KNa3C4N4 (Pm) by r2SCAN meta-GGA => mean separation ⟨d⟩ between potassium and its 4 closest neighbors 2.812 Å, mean separation ⟨d⟩ between sodium and its 4 closest neighbors 2.464 Å